{"compound": "gas-phase dissociation Ru(C2Me2)(CO)3⁺ → Ru(CO)3⁺ + MeC≡CMe", "system": "C2Me2: 2-butyne", "method": "ωB97M-V//ωB97X-D3(BJ)", "remark": "not checked against measurements; far from the other functionals", "dissociation energy at 0 K [eV]": 1.95}
{"compound": "the gas-phase dissociation Rh(thd)(CO)2⁺ → Rh(thd)(CO) + CO⁺", "system": "thd: 2,2,6,6-tetramethyl-3,5-heptanedionato", "method": "ωB97M-V//ωB97X-D3(BJ)", "remark": "not checked against measurements", "dissociation energy at 0 K [eV]": 8.43}